Computed values

crystal  space group  system  theory  remark  result  measured
CoIrZrMg  F-43m  -  MACE-MPA-0 (machine-learned potential)  -  volume 16.0 Å³ per atom  -
VTe₂  Pnnm  -  DFT (r2SCAN)  not the ground state  net magnetization 0.00 μB/atom  -
In₄N₃P  Cm  +1.6% biaxial strain in the (001) plane  DFT (PBEsol)  -  calculated electronic band gap 0.00 eV  -
Al₂Ca₂O₅  Immm  on the lattice of Sr2Al2O5  DFT (PBEsol)  -  electron effective mass m* 0.48 m₀  -
ScAgSe₂  P3m1  -  PET-MAD-S 1.6 (machine-learned potential)  -  GH 14.12 GPa; polycrystalline Young's modulus (Hill) 39.35 GPa; c11 91.89 GPa; c12 40.82 GPa; c13 47.67 GPa; c33 101.0 GPa  -
In₂Ge₂Te₇  Fd-3m  -  GAM  -  DOS near EF (about ±0.4 eV) 0.840 states/eV per atom  -
SnHfFeLiO₆  R3  -  DFT-LDA  not the ground state  net magnetization 0.50 μB/atom  -
ZnHg₂MgTe₄  Pmm2  -1% uniaxial strain along [001]  optB88-vdW  -  elastic strain energy 0.223 meV/atom; uniaxial stress σ (positive in tension) -0.203 GPa  -
Cu₅Ag₄Ru  P3m1  -  DFT-LDA  -  DOS near EF (about ±0.2 eV) 0.490 states/eV per atom; highest spin magnetic moment among all atomic sites 0.000 Bohr magnetons  -
MnBa₂O₃  P-3m1  at 8 GPa  hybrid DFT (HSE06)  -  highest spin magnetic moment among all atomic sites 4.571 Bohr magnetons  -
Ga₄SbBi₃  R3m  +2.25% shear strain between [1-100] and [0001]  DFT (r2SCAN)  -  DOS near EF (about ±0.2 eV) 0.050 states/eV per atom; elastic strain energy 1.148 meV/atom; stress in shear 0.529 GPa  -
WNbHf₄Se₆Te₆  P1  -  PET-OMat-S (machine-learned potential)  doubtful: it includes the strain energy of another functional's geometry  E_form -0.81 eV atom⁻¹  -
4H-SiC  P6₃mc  +1.5% shear strain between [1-100] and [11-20]  MS2  -  harmonic average of the effective mass of holes over crystal directions 0.718 m₀  unstrained SiC (4H, P63mc): hole mass = 1 m_e (300 K)
Np  P4/nmm  +3.6% biaxial strain in the (001) plane  DFT (r2SCAN)  -  DOS near EF (about ±0.2 eV) 2.568 states/eV per atom; mean magnitude of the group velocity on the Fermi surface 1.812 10⁵ m/s; elastic strain energy 70.47 meV/atom; mean in-plane stress (negative in compression) 14.62 GPa  -
FeCaAs₂O₆  R3  -  DFT-LDA  doubtful: it includes the strain energy of another functional's geometry  E_form -1.71 eV atom⁻¹  -
MoZr₂Sb  P4/mmm  -  SOGGA  -  E_form -0.39 eV atom⁻¹  -
C₆H₂₂F₄N₂Sn  P-1  -  DFT (r2SCAN)  doubtful  harmonic average of the effective mass of holes over crystal directions 6.119 m₀  -
CuCaAs  P-6m2  -  hybrid DFT (HSE06)  -  volume 20.5 Å³ per atom  -
Mo₃SnS₆Te₂  P3m1  -  rMS-RPBEl  -  DOS near EF (about ±0.4 eV) 0.102 states/eV per atom  -
CdPb₃S₄  Amm2  -  rev-vdW-DF2  -  volume 25.0 Å³ per atom  -
CoSmSi  P4/nmm  -  DFT (PBEsol)  -  volume 17.7 Å³ per atom  -
MnAg₂Cl₄  I-4  -  TASK  -  net magnetization 0.71 μB/atom  -
V₂Zr₂B₃  C2/m  -1% biaxial strain in the (010) plane  MACE-MPA-0 (machine-learned potential)  -  volume 13.6 Å³ per atom  -
PtCu₃RuTa  Cm  Cm order with 33% unlike pairs  hybrid DFT (HSE06)  -  calculated electronic band gap 0.00 eV  -